Calculated properties

HSE06-D3(BJ)//r²SCAN+rVV10 run on β-Si3N4(0001) with 6.0 NH2 and 6.0 NH per nm², etch step (*N)2SiF2 + HCOOH(g) → (*N)SiF2(OCHO) + *NH (HCOOH breaking the Si-N back bond; once the site has reacted with 1 HF; the site also has a dative bond to *NH2), 1.50 nm² cell (remark: r2SCAN+rVV10 missed its lab check on barriers; other bonds change too) finished: back-reaction barrier = 3.16 eV
CCSD(T)//ωB97X-D3(BJ) run on formation of the loosely bound complex NBr2⁻ and a free H atom by DEA to NHBr2 in the gas phase (remark: not checked against measurements) finished: thermodynamic threshold (T = 0 K) = 1.20 eV
DFT-r2SCAN run on Si (Fd-3m), cleavage through a sheet of Bi on Si sites in the (100) plane, 1.69 Bi per nm² or 1 per 4 primitive cells of the plane, neutral cell, cut between atomic planes 1.36 Å apart finished: traction at a rigid opening displacement of 2.2 Å = 4.44 GPa
LAK + Landauer transport run on the Σ7 (111) twist grain boundary in fcc Al (remark: the same calculation in r2SCAN missed its lab check) finished: resistance–area product (RA) = 0.301 fΩ m², mean electron reflectivity = 29.2 %, area-normalized Landauer conductance = 0.9707 ×10¹⁵ S/m²
r²SCAN on r²SCAN+rVV10 geometries run on amorphous phase of SiO2, reaction Si-O + HF → Si-F + H-O of one molecule with one Si-O bond, attack on Si bonded to 4 O, cleaving one typical 1.62 Å bond to O that bridges 2 Si at 128° (remark: barely checked against measurements; a learned potential made the glass; probably about 0.2 eV too low, to judge by coupled cluster on molecules) finished: relative TS energy ΔE_TS (w.r.t. the gas-phase reactant and guest-free glass) = 1.03 eV, transition-state energy above the molecule's lowest state beside the bond = 1.26 eV
optB88-vdW//rev-vdW-DF2 run on Al-terminated RuAl(100) with an adlayer of Al(CH3), 1.07 nm² of surface per periodic cell (remark: not checked against measurements; at best metastable in rev-vdW-DF2) finished: E_f per adsorbate at 11.2 nm⁻² (average, referenced to Al(s), CH4(g) and H2(g)) = 0.70 eV
rev-vdW-DF2 run on Cl loss from cyclo[C(CH2CH3)(SiCl3)CHCHCHCH]* to the surface, giving cyclo[C(CH2CH3)(SiCl2)CHCHCHCH]* + Cl*, on Ni/Si-terminated NiSi(111) (remark: this method missed its lab check) finished: E_a from the adsorbed reactant = 1.28 eV, apparent activation barrier, referenced to the gas-phase reactant = -0.50 eV
DFT-r2SCAN run on polar orthorhombic (Pca21) HfO2 with Gd on 12.5% of the cation sites and compensating vacancies on 3.12% of the O sites, (111) film at +2% biaxial strain, one quasi-random Hf28Gd4O62 cell, single domain, axis 1 the long one and 3 along the polarization as counted from fluorite (remark: not checked against measurements; the polar phase is strongly distorted) finished: piezoelectric coefficient e31 = 0.69 C/m², piezoelectric coefficient e32 = -0.56 C/m², piezoelectric coefficient e15 = 0.49 C/m², piezoelectric coefficient e24 = 0.88 C/m²
HSE06 on r²SCAN geometries run on hexagonal tantalum(III) nitride (TaN) (P-6m2), interstitial aluminum (Al(i)) diffusion (remark: not checked against measurements; a hybrid on so coarse a k-mesh is unreliable in a metal) finished: migration barrier within the (001) plane = 2.54 eV
DFT-r2SCAN run on low-density non-crystalline InGaZnO4 (mass density 5.53 g/cm³), O atom (bonded to 2 In and 1 Ga; 2.87 Å from the defect) at interstitial H (charge -1; as H on metal; nearest metals Ga at 1.6 Å, Zn at 1.7 Å, Ga at 3.1 Å, Ga at 3.1 Å and Ga at 3.1 Å) (remark: such values missed their lab check; a learned potential made the glass; usually not the lowest form at this charge) finished: ¹⁷O quadrupolar coupling constant C_Q = 4.31 MHz, η_Q = 0.72
RPBE//rev-vdW-DF2 run on the reaction Mo(PF3)6(g) + 18 H2O(g) → Mo(s) + 9 O2(g) + 6 PH3(g) + 18 HF(g) (remark: this method missed its lab check, putting depositions too far uphill) finished: ΔE_elec of reaction = 50.43 eV, Δ_rG at 200 °C, p_i = 1 bar for every gas = 38.20 eV, Δ_rG at 300 °C, p_i = 1 bar for every gas = 36.13 eV, Δ_rG at 400 °C, p_i = 1 bar for every gas = 34.05 eV
transition-state theory on rev-vdW-DF2//r²SCAN+rVV10 run on bare Ru(0001), triethylaluminium adsorbed on a full inhibitor layer of aniline (bound by aniline → C6H6N* + ½ H2; 1.9 per nm²), less one molecule per cell,, 1.57 nm² cell (remark: not checked against measurements; with estimated vibrations) finished: activation energy for molecular desorption from the Arrhenius equation at 250 °C = 2.26 eV, log10 of the molecular desorption rate constant in s⁻¹ at 150 °C = -7.1, log10 of the molecular desorption rate constant in s⁻¹ at 250 °C = -1.9, log10 of the molecular desorption rate constant in s⁻¹ at 350 °C = 1.6
RPBE//r²SCAN+rVV10 run on Cu(111) + adatom, reaction Cu* + HCl(g) + PEt3(g) → CuCl(PEt3)(g) + 0.5 H2(g) at the added Cu atom (originally bonded to 3 Cu), simulation cell with a 1.37 nm² cross-section parallel to the surface (remark: not checked against measurements) finished: ΔE_rxn per atom removed (overall reaction) = -1.31 eV
DFT-r2SCAN run on amorphous In-Ga oxide (In:Ga = 1:1), Ga atom (bonded to 4 O; 2.29 Å from the defect) at an O vacancy (charge +2; the missing O was bonded to 1 In and 2 Ga; nearest metals In at 2.1 Å, Ga at 2.2 Å, Ga at 2.3 Å, Ga at 2.7 Å and Ga at 3.2 Å) (remark: not checked against measurements; a learned potential made the glass; includes a lasting rearrangement of the glass; without the cell's charged background, about 0.2 eV higher per unit of positive charge; with the core hole its sign may differ) finished: Ga 1s binding energy shift in the initial-state approximation, relative to the Ga mean in the pristine film = 0.34 eV, change in the atom's initial-state Ga 1s binding energy on introducing the defect = -0.02 eV
r²SCAN-D4//ωB97X-D3(BJ) run on gaseous Cu(OH)2, name: dihydroxocopper (remark: not checked against measurements) finished: VIE = 10.32 eV, ionization energy (adiabatic) = 10.00 eV
RPBE on rescaled r²SCAN geometries run on hexagonal dipalladium silicide (Pd2Si) (P-62m), freestanding [0001]-oriented nanowire, 0.96 nm in diameter,, modeled as a periodic Pd12Si6 cell of 18 atoms finished: N(E_F) = 0.445 states/(eV atom)
PBE0-D3(BJ)//ωB97X-D3(BJ) run on gas-phase dissociative ionization e⁻ + AlMePh → AlMe⁺ + Ph + 2 e⁻ (remark: not checked against measurements) finished: thermodynamic threshold (T = 0 K) = 10.04 eV
DFT-PBEsol run on bcc elemental tantalum, tungsten–vacancy pair (WTa–VTa), most stable configuration on the diffusion path (remark: this method missed its lab check) finished: minimum principal component of the elastic dipole tensor (positive = expansive) = -13.3 eV, second-largest principal component of the elastic dipole tensor (positive if the defect expands the lattice) = -12.7 eV, maximum eigenvalue of the elastic dipole tensor P_ij (positive = expansive) = -12.7 eV
ωB97M-V//ωB97X-D3(BJ) run on the gas-phase ion-pair formation e⁻ + nBuNH2 → CH3CH2CH2CH2NH⁺ (rearranged) + H⁻ + e⁻, parent molecule: butylamine (remark: not checked against measurements) finished: thermodynamic threshold (T = 0 K) = 8.54 eV
DFT-HSE06 run on O vacancy with added N near the interface of SiO2 on Si3N4, distance from interface 1 into the amorphous Si3N4: 0.2 Å (remark: one site in one model; not checked against measurements) finished: passivation reaction energy at the midgap Fermi level of amorphous Si3N4, chemical potential set by N2 molecules (negative if exothermic) = -1.08 eV, energy of reaction for passivation from NH3 with 3/2 H2 given off, Fermi energy at midgap of amorphous Si3N4 (negative = exothermic) = 0.04 eV
B2GP-PLYP-D3(BJ)//ωB97X-D3(BJ) run on I atom elimination from TaI3 upon gas-phase electron capture to leave the TaI2⁻ anion (remark: not checked against measurements; includes a large, rough spin-orbit shift; a ground state's spin is unsure) finished: thermodynamic threshold (T = 0 K) = 1.66 eV
r²SCAN+rVV10 run on 4H-PbHfO3, stress-free, space group Cc (remark: not checked against measurements; the 4H hexagonal cell's phonons weren't tested) finished: length of the shortest cell axis = 5.871 Å, second-longest unit-cell edge = 6.063 Å, length of the longest cell axis = 10.101 Å, V/Z = 78.65 Å³, maximum ionic displacement relative to the ideal sites = 1.24 Å
r²SCAN-D4//ωB97X-D3(BJ) run on dipolar dissociation (DD) channel e + RuH2Cl → Cl⁻ + [RuH2]⁺ + e (gas phase, rearranged cation) (remark: not checked against measurements; a species has a lower, rearranged form) finished: thermodynamic threshold (T = 0 K) = 7.68 eV
DFT-r2SCAN run on amorphous In-Ga-Zn oxide (In:Ga:Zn = 3:1:2), O atom (bonded to 3 In; 3.99 Å from the defect) at an O vacancy (charge 0; the missing O was bonded to 2 In, 1 Ga and 1 Zn; nearest metals Ga at 1.5 Å, In at 1.9 Å, Zn at 2.0 Å, In at 2.6 Å and Ga at 3.0 Å) (remark: not checked against measurements; a learned potential made the glass; with the core hole its sign may differ) finished: O 1s binding energy shift in the initial-state approximation, relative to the O mean in the pristine film = -0.71 eV, change in the atom's initial-state O 1s binding energy on introducing the defect = -0.08 eV
r²SCAN+rVV10 run on clean (11-20) face of InN, reaction Zn (adatom) + In (top layer) → Zn (top layer) + In (adatom) (incorporation of an adatom), cell cross-section 1.40 nm² parallel to the surface finished: average Zn-surface bond length for an adsorbed Zn atom = 2.52 Å, bond length averaged over the top-layer Zn atom's bonds to the host lattice = 1.96 Å
PBEsol at r²SCAN's lattice run on monoclinic hafnium zirconate (HfZrO4) (Pc), tantalum incorporated on the hafnium sublattice neighboring interstitial hydrogen (Ta(Hf)–H(i)), C1-symmetric defect in the 0 charge state, polar orthorhombic host with alternating hafnium and zirconium (001) planes finished: bond length r(H–Ta) in the defect centre = 1.816 Å
ωB97X-D3(BJ) run on the gas-phase ligand exchange ScBr3 + AlCl3 → ScBr2Cl + AlBrCl2 finished: entropy of reaction at 298 K and 1 bar = 20.1 J/(mol K), ΔZPE of reaction = -0.2 kJ mol⁻¹
r²SCAN+rVV10 run on hydroxyl-terminated m-HfO2 (-111), 2.3 terminal plus 2.3 bridging OH per nm², at a HF coverage of 1.5 per nm², simulation cell with a 1.31 nm² cross-section parallel to the surface (remark: from a provisional projection) finished: ⟨ICOHP⟩ of intact Hf–O back bonds, before modification, surface Hf sites taking up 1 added F = -4.87 eV, mean ICOHP of the intact Hf–O back bonds after modification, for surface Hf bonded to 1 added F = -4.22 eV
HSE06 (relaxed in HSE06) run on single F-for-O substitution in an amorphous oxide with cation composition In:Ga:Zn = 1:1:4, where the host O had bonds of 1.84, 1.99, 2.18 and 2.25 Å to Ga, Zn, In and Zn, respectively (remark: a learned potential made the glass; not checked against measurements; one site in one model) finished: reaction energy ΔE for V_O (charge 0) + ½F2 → filled site (charge +1) with E_F at the conduction band minimum (negative if favourable) = -4.32 eV, reaction energy ΔE for V_O (charge +2) + ½F2 → filled site (charge +1) with E_F at the conduction band minimum (negative if favourable) = -4.76 eV
r²SCAN+rVV10 run on adsorbate-free W(110), reaction WF6 → WF5* + F* (dissociative adsorption), cell cross-section 1.13 nm² parallel to the surface finished: transition-state interatomic distance of the W–F bond broken in the reaction = 2.10 Å, minimum possible magnitude of the imaginary frequency at the saddle point = 17 cm^-1
vdW-DF2 run on CH3 on unpassivated, bare Rh(111), adsorbed as the whole molecule, 1.01 per square nanometre (remark: the same calculation in r2SCAN+rVV10 missed its lab check) finished: binding energy to the surface (negative if bound) = -1.65 eV
r²SCAN+rVV10 run on one Sn atom on free-standing monolayer 1T-HfS2 with one S vacancy in the upper face, where it lands from above (remark: this method missed its lab check) finished: out-of-plane position relative to the sheet centre plane = 2.52 Å